PET-OMat-S (machine-learned potential) run on Al4Ga4Sb5As3 (P3m1) finished: bulk modulus B = 50 GPa
PET-OMat-S (machine-learned potential) run on In5PSb4 (#160) finished: bulk modulus B = 40 GPa